mTASK predicts that GeS2 (space group P42/nmc) (at 1 GPa) has a harmonic average of the effective mass of holes over crystal directions of 1.151 m0.

DFT-PBEsol gives sodium selenate (space group Cmcm, #63) (+1.5% strain applied along the [010] axis) a harmonic average of the effective mass of holes over crystal directions of 3.253 m0, a strain energy Es of 0.471 meV per atom and an applied uniaxial stress (σ > 0 for tension) of 0.918 GPa.

DFT (LDA) gives Cs2Hg2Br2I3Cl (space group Pm, #6) (-1.6% strain applied along the [001] axis) (remark: doubtful) a harmonic average of the effective mass of holes over crystal directions of 1.820 m0.

DFT-r2SCAN predicts that TlVBr6 (space group F-43m, #216) (remark: doubtful) has a harmonic average of the effective mass of holes over crystal directions of 1.185 m0.

rVV10 predicts that C8H6N2S6 (space group P2_1/c, #14) (at 0.5 GPa) has a harmonic average of the effective mass of holes over crystal directions of 0.902 m0.

mBJ predicts that TiSiC2 (space group P63mc) has a harmonic average of the effective mass of holes over crystal directions of 1.686 m0.

DFT-r2SCAN gives SrInGaO4 (space group Imma) (on the lattice of BaInGaO4) (remark: doubtful) a harmonic average of the effective mass of holes over crystal directions of 3.136 m0.

DFT-r2SCAN gives Mg2AuInS4 (space group I-42m) (remark: doubtful) a harmonic average of the effective mass of holes over crystal directions of 0.578 m0.